Computed values

Within optB88-vdW//rev-vdW-DF2, the reaction Ni(EtCp)2(g) + 28 O3(g) → Ni(s) + 14 CO2(g) + 9 H2(g) + 28 O2(g) (remark: this method missed its lab check, putting depositions too far uphill) is found to have an electronic reaction energy of -93.81 eV, a reaction free energy with each gas at 1 bar (200 °C) of -109.00 eV, a reaction free energy with each gas at 1 bar (300 °C) of -111.94 eV and a reaction free energy with each gas at 1 bar (400 °C) of -114.84 eV. Within r2SCAN+rVV10//rev-vdW-DF2, the reaction Cu(P(CH3)3)Cp(g) + 25/4 O2(g) → Cu(s) + P(CH3)3(g) + 5 CO2(g) + 5/2 H2O(g) (remark: this method missed its lab check, putting depositions too far uphill) is found to have an electronic reaction energy of -26.51 eV, a reaction free energy with each gas at 1 bar (200 °C) of -26.94 eV, a reaction free energy with each gas at 1 bar (300 °C) of -27.06 eV and a reaction free energy with each gas at 1 bar (400 °C) of -27.19 eV. Within rev-vdW-DF2, the reaction MoO2(acac)2(g) + H2(g) → Mo(s) + 6 CO(g) + 4 CH4(g) (acac: acetylacetonate) (remark: this method missed its lab check, putting depositions too far uphill) is found to have an electronic reaction energy of 6.24 eV, a reaction free energy with each gas at 1 bar (200 °C) of -0.14 eV, a reaction free energy with each gas at 1 bar (300 °C) of -1.36 eV and a reaction free energy with each gas at 1 bar (400 °C) of -2.56 eV. Within optB88-vdW//rev-vdW-DF2, the reaction Ir(CH2CHCH2)3(g) → Ir(s) + 2 CH2CCH2(g) + 3/2 C2H2(g) + 2 H2(g) (remark: this method missed its lab check, putting depositions too far uphill) is found to have an electronic reaction energy of 5.25 eV, a reaction free energy with each gas at 1 bar (200 °C) of 1.24 eV, a reaction free energy with each gas at 1 bar (300 °C) of 0.54 eV and a reaction free energy with each gas at 1 bar (400 °C) of -0.15 eV. the reaction Ti(N(CH3)2)2Cl2(g) + 2 Si3H8(g) → TiSi2(s) + 2 CH3NCH2(g) + 2 SiH3Cl(g) + 2 H2(g) + 2 SiH4(g) was studied in optB88-vdW//rev-vdW-DF2 (remark: this method missed its lab check, putting depositions too far uphill), where its electronic reaction energy equals 2.70 eV, its reaction free energy with each gas at 1 bar (200 °C) equals -0.43 eV, its reaction free energy with each gas at 1 bar (300 °C) equals -0.98 eV and its reaction free energy with each gas at 1 bar (400 °C) equals -1.53 eV. Within r2SCAN+rVV10//rev-vdW-DF2, the reaction 9 Cu(P(CH3)3)Cp(g) + 15/2 [AlH(CH3)2]2(g) → Cu9Al4(s) + 3 Al(CH3)2Cp(g) + 8 Al(CH3)3(g) + 6 CpH(g) + 9 P(CH3)3(g) + 9/2 H2(g) (remark: this method missed its lab check, putting depositions too far uphill) is found to have an electronic reaction energy of -1.29 eV, a reaction free energy with each gas at 1 bar (200 °C) of -11.01 eV, a reaction free energy with each gas at 1 bar (300 °C) of -12.90 eV and a reaction free energy with each gas at 1 bar (400 °C) of -14.76 eV. the reaction W((CH3)3CN)2(N(CH3)2)2(g) + 24 N2O(g) → W(s) + 12 CO2(g) + 15 H2(g) + 26 N2(g) was studied in optB88-vdW//rev-vdW-DF2 (remark: this method missed its lab check, putting depositions too far uphill), where its electronic reaction energy equals -50.06 eV, its reaction free energy with each gas at 1 bar (200 °C) equals -72.21 eV, its reaction free energy with each gas at 1 bar (300 °C) equals -75.97 eV and its reaction free energy with each gas at 1 bar (400 °C) equals -79.82 eV.